Calculated properties

We ran HISS on Co₂HfSi₂ in I4/mmm (biaxially strained by +2% in the (110) plane, cell otherwise fixed) and found that its calculated electronic band gap is 0.00 eV. We ran WC on Bi₄Cd₂PbSn in I-4 and found that its calculated electronic band gap is 0.00 eV.